BaAlGeF (P4/nmm)
functional: DFT (r2SCAN)
states at the Fermi level: 0.12 per eV per atom

Sc$_6$RhAg$_5$ (Cmmm)
functional: DFT (r2SCAN)
plasma frequency: 4.34 eV
rms Fermi velocity: 4.51 ×10⁵ m/s
resistivity times mean free path: 12.6 ×10⁻¹⁶ Ω m²
lowest plasma frequency: 3.78 eV
highest plasma frequency: 4.95 eV
resistivity times mean free path along best axis: 10.2 ×10⁻¹⁶ Ω m²

Ag$_3$Br$_2$Cl$_4$ (C2/m)
functional: r2SCAN+rVV10
nearest neighbours (Br–Br): 2.35 Å
nearest neighbours (Ag–Cl): 2.43 Å

Ca$_3$Si$_2$O$_6$(OH)$_2$·2H$_2$O (Cc)
functional: r2SCAN + SOC
valence spin splitting: 0.00 meV
conduction spin splitting: 0.00 meV

LaPrGeCl$_2$ (P3m1)
functional: r2SCAN+rVV10 shifted to the HSE06 gap
remark: 4f levels left out
calculated onset above band gap: 0.28 eV
onset of direct absorption at 10 per μm: 1.02 eV
direct absorption at 589 nm: 32 per μm
efficiency of an ideal solar cell 0.5 μm thick by direct absorption: 15.2 %

TmCoIn$_5$ (P4/mmm)
functional: DFT (r2SCAN)
electrons per atom (filled shells, Tm 5d): 2.4
band centre from the Fermi level (filled shells, Tm 5d): -2.57 eV
electrons per atom (filled shells, Co 3d): 8.0
band centre from the Fermi level (filled shells, Co 3d): -1.37 eV
electrons per atom (filled shells, In 5s): 1.1
band centre from the Fermi level (filled shells, In 5s): -5.95 eV

ZrNbNi (P21/m)
functional: DFT (r2SCAN)
interband ε2 (3 eV): 17
interband ε2 (5 eV): 11

Ca$_4$IrZn$_3$ (Pmm2)
functional: DFT (r2SCAN)
plasma frequency: 3.52 eV
rms Fermi velocity: 4.63 ×10⁵ m/s
resistivity times mean free path: 20.2 ×10⁻¹⁶ Ω m²
lowest plasma frequency: 2.38 eV
highest plasma frequency: 4.59 eV
resistivity times mean free path along best axis: 13.4 ×10⁻¹⁶ Ω m²

La$_2$MgRh$_3$As$_4$ (P$\bar{4}$m2)
functional: DFT (r2SCAN)
interband ε2 (3 eV): 13
interband ε2 (5 eV): 8.4

C$_8$H$_{10}$Br$_3$NO$_8$Pb (P$\bar{1}$)
functional: r2SCAN+rVV10
mean Bader charge (N): -1.27 e
mean Bader charge (H): 0.59 e
mean Bader charge (Pb): 1.49 e
mean Bader charge (C): 0.50 e
mean Bader charge (O): -1.25 e
mean Bader charge (Br): -0.06 e

Zr$_4$PdZn (P4/mmm)
functional: DFT (r2SCAN)
unscreened plasma energy of free electrons: 3.66 eV
least unscreened plasma energy over polarisations: 3.07 eV
lowest plasmon: 15.28 eV
plasmonic quality −ε1/ε2 at 633 nm: 0.05
sunlight absorbed by an opaque piece: 40 %
daylight through a 10 nm film: 17 %

C$_{20}$H$_{24}$CuN$_{18}$O$_8$ (P$\bar{1}$)
functional: r2SCAN+rVV10
bulk over shear modulus: 2.85
longitudinal sound speed: 4.04 km/s
transverse sound speed: 1.97 km/s
mean sound speed: 2.22 km/s
Debye temperature: 311 K
minimum lattice thermal conductivity: 0.98 W/(m K)

MgIrPtAl (F-43m)
functional: DFT (r2SCAN)
states at the Fermi level: 0.34 per eV per atom

C$_8$H$_{12}$FN$_7$O$_3$ (P$\bar{1}$)
functional: r2SCAN+rVV10
mean Bader basin volume (C): 7.1 Å³
mean Bader basin volume (H): 3.1 Å³
mean Bader basin volume (O): 17.0 Å³
mean Bader basin volume (N): 14.8 Å³
mean Bader basin volume (F): 16.2 Å³

LiNiO2 (C2/m)
functional: r2SCAN+U
magnetic moment: 0.00 μB/atom

Ba$_5$PtAg (P2$_1$/m)
functional: DFT (r2SCAN)
magnetic moment: 0.06 μB/atom

AgCo3Pd2Se8 (R3m)
functional: DFT (r2SCAN)
bulk modulus: 95 GPa

Mg$_2$HfPt$_9$ (P4/mmm)
functional: DFT (r2SCAN)
interband ε2 (0.5 eV): 40
interband ε2 (0.75 eV): 33
interband ε2 (1 eV): 29
interband ε2 (1.25 eV): 28
interband ε2 (1.5 eV): 25
interband ε2 (2 eV): 27

Y$_4$Zn$_2$In$_5$ (P2/m)
functional: DFT (r2SCAN)
mean Bader charge (Y): 1.52 e
mean Bader charge (Zn): -1.01 e
mean Bader charge (In): -0.81 e

ScSn3 (Cmcm)
functional: DFT (r2SCAN)
colour CIELAB (L*): 85
colour CIELAB (a*): 2
colour CIELAB (b*): 3
colour CIELAB (C*): 4

Mn$_2$SnS$_4$ (P2/m)
functional: DFT (r2SCAN)
mean Bader charge (Mn): 1.31 e
mean Bader charge (Sn): 1.32 e
mean Bader charge (S): -0.99 e

Zr5In2Si2 (Cmce)
functional: DFT (r2SCAN)
mean Bader charge (Zr): 1.19 e
mean Bader charge (In): -1.21 e
mean Bader charge (Si): -1.77 e

Sr2ScPt4Ge3 (P-4m2)
functional: DFT (r2SCAN)
bulk modulus: 107 GPa

Ba2Mg2Ag (C2/c)
functional: DFT (r2SCAN)
volume: 35.4 Å³/atom

ScIr7 (Fm-3m)
functional: DFT (r2SCAN)
volume: 14.5 Å³/atom

HfPt5Si (P4/mmm)
functional: DFT (r2SCAN)
bulk modulus: 241 GPa

Li2(NH3)8Te2 (P-1)
functional: r2SCAN+rVV10
formation energy: -0.45 eV/atom

Ta$_2$RhPd (I4/mmm)
functional: DFT (r2SCAN)
elastic constant (C11): 290 GPa
elastic constant (C12): 250 GPa
elastic constant (C13): 173 GPa
elastic constant (C33): 394 GPa
elastic constant (C44): 122 GPa
elastic constant (C66): 135 GPa

Pd2AgSb (Fm-3m)
functional: DFT (r2SCAN)
plasma frequency: 6.31 eV
rms Fermi velocity: 7.19 ×10⁵ m/s
resistivity times mean free path: 10.3 ×10⁻¹⁶ Ω m²

Y$_6$SnS$_4$ (Cmcm)
functional: DFT (r2SCAN)
band centre from the Fermi level (filled shells, S 3p): -5.45 eV

ScNbS$_4$ (C2/m)
functional: r2SCAN+rVV10
mean Bader charge (Sc): 1.83 e
mean Bader charge (Nb): 2.07 e
mean Bader charge (S): -0.97 e

MgAgGa$_4$ (F$\bar{4}$3m)
functional: DFT (r2SCAN)
formation energy: 0.10 eV/atom